Computed values

Within HSE06 ΔSCF, an O atom (bonded to 2 Si at 1.62 to 1.64 Å with an angle of 118°; 2.7 Å from the defect's centre; 4.8 Å into the amorphous SiO2 from the interface) at an O vacancy (charge 0; 3.1 Å into the amorphous SiO2 from the interface) in a stack of SiO2 layer on the (001) surface of silicon (remark: atoms' shifts narrowly missed their lab check; one small model of the interface) is found to have an O 1s binding energy shift with respect to the same atom without the defect of -0.37 eV.